Computed values

Compound & Theory & Remark & Thermochemical threshold energy at 0 K [eV] \\
\hline
the gas-phase ion-pair formation e⁻ + Fe(C2H4)(CO)3 → Fe(CO)3⁻ + C2H4⁺ + e⁻ & r²SCAN-D4//ωB97X-D3(BJ) & not checked against measurements; a ground state's spin is unsure & 9.57 \\
gas-phase dissociative ionization e⁻ + HfCl(NMe2) → Hf(NMe2)⁺ + Cl + 2 e⁻ & ωB97M-V//ωB97X-D3(BJ) & not checked against measurements; the spin-orbit correction may lower a closed shell slightly too much & 11.13 \\
gas-phase ion-pair formation e⁻ + Al(vinyl)Cl2 → Al(vinyl)Cl⁺ + Cl⁻ + e⁻ & PBE0-D3(BJ)//ωB97X-D3(BJ) & not checked against measurements & 8.52 \\
dissociative electron capture by gaseous TiCl₄(AsH₃) to give TiCl₃(AsH₃) + Cl⁻ & r²SCAN-D4//ωB97X-D3(BJ) & not checked against measurements & 0.13 \\